First-principles data

At the HSE06 hybrid DFT level, a vacancy of In in bixbyite In2O3 (space group Ia-3) (in its lowest form at each charge) (remark: the supercell may bias an open shell's anisotropy; not checked against measurements) shows a lowest principal value of the elastic dipole (positive if it expands the crystal) (charge 0) of -2.2 eV, a middle principal value of the elastic dipole (positive if it expands the crystal) (charge 0) of 5.0 eV and a highest principal value of the elastic dipole (positive if it expands the crystal) (charge 0) of 7.0 eV.
According to transition-state theory on r2SCAN+rVV10, TiCl4 adsorbed on a full inhibitor layer of acetic acid (bound by AcOH + NH2* → C2H3O2* + NH3; 4.3 per nm²), less one molecule per cell, on amorphous Si3N4, surface groups: 4.3 NH2/nm² + 4.3 NH/nm² (1.16 nm² surface unit cell) (remark: not checked against measurements; one patch of a glass that a learned potential made; the slab has a lower form; with estimated vibrations) has a Arrhenius activation energy of molecular desorption (250 °C) of 1.46 eV, a log10 of the prefactor of molecular desorption in s⁻¹ (250 °C) of 17.4, a log10 of the rate constant of molecular desorption in s⁻¹ (150 °C) of 0.0, a log10 of the rate constant of molecular desorption in s⁻¹ (250 °C) of 3.3 and a log10 of the rate constant of molecular desorption in s⁻¹ (350 °C) of 5.6.
According to transition-state theory on PBE0-D3(BJ), the gas-phase reaction BiMe3 + H2O → BiMe2(OH) + CH4 (remark: not checked against measurements; the barrier from the reactants' complex may be much higher) has a log10 of the rate per molecule in s⁻¹ under 100 Pa of the co-reactant (200 °C) of -13.2, a log10 of the rate per molecule in s⁻¹ under 100 Pa of the co-reactant (300 °C) of -10.4 and a log10 of the rate per molecule in s⁻¹ under 100 Pa of the co-reactant (400 °C) of -8.3.
According to r2SCAN on r2SCAN+rVV10 geometries, a surface W atom (bonded to H and 10 W, and to Si of the adsorbate; level with the adsorbate-free surface's top heavy atom) beside reacted SiH2I2 (split into SiH2 (on W) and 2 × I (on W)) on bare W(110) slab (areal coverage of 0.88 per square nanometer) (remark: other products may be lower) has a Bader charge of W (ground state) of 0.11 e and a Bader charge of W (with the core hole, counting its charge) of -0.54 e.
At the r2SCAN + Landauer transport level, the Σ13 (320)[001] symmetric tilt grain boundary in CsCl-type RuAl (remark: this method missed its lab check on pure metals' clean boundaries; may depend on the cell's size) shows a specific resistance of one spin channel alone (spin up) of 2.18 fΩ m² and a specific resistance of one spin channel alone (spin down) of 2.05 fΩ m².
According to DD-PBE0 on HSE06 geometries, an aluminum–nitrogen divacancy in wurtzite AlN (space group P63mc) (charge +1, spin 1/2, about C1 symmetry, nucleus: N with 3 Al at 1.79 to 1.82 Å, 3.4 Å from the atom with the most spin) (remark: the sign means little, as η is near 1) has a quadrupole coupling eQVzz/h of ¹⁴N of -0.28 MHz.
According to optB88-vdW//rev-vdW-DF2, CH2CHCH2O on Co(0001) (remark: the same calculation in rev-vdW-DF2 missed its lab check) has a formation energy (against CH4(g), H2O(g) and H2(g)) of 2.37 eV.
According to PBEsol ΔSCF on r2SCAN geometries, a Ti atom (bonded to 6 N at 2.09 to 2.15 Å; 4.2 Å into the electrode from the electrode's outer plane) in a stack of TiN(001)/m-ZrO2(010)/TiN(001) stack (remark: atoms' shifts narrowly missed their lab check; one small model of the interface; the stack has a lower, rebuilt form; the stack's own moments are left out) has a core-level Ti 2p3/2 binding energy (from the Fermi level, calibrated to one measured line) of 455.55 eV, a core-level Ti 2p binding-energy shift (relative to the mean line inside the electrode) of 0.00 eV, an initial-state part of the Ti 2p shift (relative to the mean line inside the electrode) of 0.00 eV and a final-state (screening) part of the Ti 2p shift (relative to the mean line inside the electrode) of 0.00 eV.